PET-MAD-S 1.6 (machine-learned potential) predicts that a neutral missing Te atom in tetragonal ScTe (scandium monotelluride) in P4/nmm, no. 129 (Sc-rich environment, 32 atoms per supercell) has a formation energy of 1.26 eV.
LDA gives a neutral Ar interstitial defect in monoclinic Ba3CaTe4 in P2/c, no. 13 (32-atom cell, μ_i = μ_i(pure element)) (remark: doubtful: it includes the strain energy of another functional's geometry) a formation energy of 1.36 eV.
r2SCAN gives a neutral missing Sb atom (4-fold site) in tetragonal Sr2Rh4NiSb3 in P-4m2, no. 115 (30-atom cell, μ_i = μ_i(pure element)) a formation energy of 2.83 eV.
LDA gives a neutral missing vanadium atom in tetragonal MgVGe in P4/nmm, no. 129 (24-atom cell, μ_i = μ_i(pure element)) (remark: doubtful: it includes the strain energy of another functional's geometry) a formation energy of 2.02 eV.
PBEsol gives a neutral missing La atom (7-fold site) in orthorhombic La2NiS in Cmcm, no. 63 (32-atom cell, μ_i = μ_i(pure element)) (remark: doubtful: it relaxed to a cell whose proportions differ from the given one's by over 8%) a formation energy of 2.99 eV.
PBEsol predicts that a neutral missing Cr atom in cubic ScTaCr4 in F-43m, no. 216 (24-atom cell, μ_i = μ_i(pure element)) has a formation energy of 3.58 eV.
r2SCAN gives neutral antisite Tl on the Rb sublattice in orthorhombic RbTl3I4 in Cmmm, no. 65 (32-atom cell, μ_i = μ_i(pure element)) (remark: doubtful: it includes the strain energy of another functional's geometry) a formation energy of 1.83 eV.
BEEF-vdW gives a neutral missing Al atom (site 2 of 2) in rhombohedral In4GaAl2As7 in R3m, no. 160 (42-atom cell, μ_i = μ_i(pure element)) (remark: doubtful: it includes the strain energy of another functional's geometry) a formation energy of 2.52 eV.
r2SCAN+D3(BJ)-ATM predicts that a neutral Li interstitial defect in trigonal Na2TiF6 (sodium hexafluorotitanate) in P-31m, no. 162 (27-atom cell, μ_i = μ_i(pure element)) has a formation energy of -1.90 eV.
PBEsol gives a neutral Co-on-Ir antisite in IrCo2Al4 in R-3m (28-atom cell, from the pure elements) a formation energy of 0.75 eV.
r2SCAN+D3(BJ)+SOC predicts that a neutral Cd interstitial in Cd2STe in I-42d (40-atom cell, from the pure elements) (remark: doubtful: it includes the strain energy of another functional's geometry) has a formation energy of 2.10 eV.
PBEsol predicts that a neutral missing Sn atom in monoclinic IrSn4 in C2/m, no. 12 (Ir-rich environment, 30 atoms per supercell) has a formation energy of 1.21 eV.
SevenNet-l3i5+D3(BJ) (machine-learned potential) gives neutral antisite Cl on the Cu sublattice (4-fold site) in tetragonal RbCuCl3 (rubidium copper trichloride) in I4/mmm, no. 139 (30-atom cell, μ_i = μ_i(pure element)) a formation energy of 1.56 eV.
PBEsol gives a neutral F self-interstitial in trigonal SrMoF6 in P312, no. 149 (24-atom cell, μ_i = μ_i(pure element)) a formation energy of -3.01 eV.
BEEF-vdW predicts that a neutral B interstitial in BaAgZn2 in R-3m (32-atom cell, from the pure elements) (remark: doubtful: it includes the strain energy of another functional's geometry) has a formation energy of 1.54 eV.
r2SCAN predicts that a neutral Ga vacancy in Sc6NiGa2 in P-62m (27-atom cell, from the pure elements) (remark: doubtful) has a formation energy of 2.56 eV.
LDA predicts that a neutral missing Sb atom (next to 1 Al, 1 Ga and 2 In) in monoclinic In3GaAl2Sb6 in P2, no. 3 (24-atom cell, μ_i = μ_i(pure element)) (remark: doubtful: it includes the strain energy of another functional's geometry) has a formation energy of 2.58 eV.
r2SCAN+D3(BJ)-ATM gives a neutral missing Ti atom (12-fold site) in hexagonal Ti6CuGa2 in P-62m, no. 189 (27-atom cell, μ_i = μ_i(pure element)) a formation energy of 2.57 eV.
mBEEF predicts that a neutral O interstitial defect in orthorhombic Pd5Si in Cmcm, no. 63 (Pd-rich environment, 36 atoms per supercell) (remark: doubtful: it includes the strain energy of another functional's geometry) has a formation energy of 0.50 eV.
r2SCAN+D3(BJ) gives neutral antisite K on the Au sublattice in rhombohedral K3Au3As2 in R-3m, no. 166 (32-atom cell, μ_i = μ_i(pure element)) (remark: doubtful: it includes the strain energy of another functional's geometry) a formation energy of 0.86 eV.
r2SCAN predicts that a neutral missing Pd atom (site 2 of 4) in orthorhombic Sr2Pd3AsP2 in Immm, no. 71 (32-atom cell, μ_i = μ_i(pure element)) has a formation energy of 1.17 eV.
rev-vdW-DF2 predicts that a neutral N interstitial defect in D019 trititanium aluminide (Al-rich environment, 24 atoms per supercell) (remark: doubtful: it includes the strain energy of another functional's geometry) has a formation energy of -3.97 eV.
r2SCAN predicts that a neutral missing Al atom (site 1 of 3) in tetragonal Ca2PdZn3Al4 in P-4m2, no. 115 (30-atom cell, μ_i = μ_i(pure element)) has a formation energy of 1.78 eV.
PBEsol predicts that a neutral missing Cu atom (next to 3 Ga and 6 La) in trigonal LaCuGa in P31m, no. 157 (27-atom cell, μ_i = μ_i(pure element)) has a formation energy of 0.29 eV.